gaseous NiBr(NH2), name: amidobromonickel by G0W0@ωB97X-D3(BJ)//ωB97X-D3(BJ) (remark: not checked against measurements) => binding energy of occupied level 19, counted from the highest, with levels of like energy grouped 23.0 eV, binding energy of occupied level 20, counted from the highest, with levels of like energy grouped 26.7 eV
gaseous Si(CF3)Cl2, name: dichloro(trifluoromethyl)silicon by G0W0@ωB97X-D3(BJ)//ωB97X-D3(BJ) (remark: not checked against measurements) => binding energy of occupied level 19, counted from the highest, with levels of like energy grouped 23.7 eV, binding energy of occupied level 20, counted from the highest, with levels of like energy grouped 25.9 eV, binding energy of occupied level 21, counted from the highest, with levels of like energy grouped 26.6 eV, binding energy of occupied level 22, counted from the highest, with levels of like energy grouped 38.2 eV, binding energy of occupied level 23, counted from the highest, with levels of like energy grouped 40.8 eV
gaseous Ta(NtBu)(NMe2)3, name: (tert-butylimido)tris(dimethylamido)tantalum by G0W0@ωB97X-D3(BJ)//ωB97X-D3(BJ) (remark: not checked against measurements) => binding energy of occupied level 19, counted from the highest, with levels of like energy grouped 22.0 eV, binding energy of occupied level 20, counted from the highest, with levels of like energy grouped 22.2 eV, binding energy of occupied level 21, counted from the highest, with levels of like energy grouped 22.6 eV, binding energy of occupied level 22, counted from the highest, with levels of like energy grouped 26.0 eV, binding energy of occupied level 23, counted from the highest, with levels of like energy grouped 26.9 eV
gaseous Fe(CO)3(NMe3), name: tricarbonyl(trimethylamine)iron by G0W0@ωB97X-D3(BJ)//ωB97X-D3(BJ) (remark: not checked against measurements) => binding energy of occupied level 19, counted from the highest, with levels of like energy grouped 17.4 eV, binding energy of occupied level 20, counted from the highest, with levels of like energy grouped 17.9 eV, binding energy of occupied level 21, counted from the highest, with levels of like energy grouped 18.3 eV, binding energy of occupied level 22, counted from the highest, with levels of like energy grouped 20.9 eV, binding energy of occupied level 23, counted from the highest, with levels of like energy grouped 24.0 eV, binding energy of occupied level 24, counted from the highest, with levels of like energy grouped 29.8 eV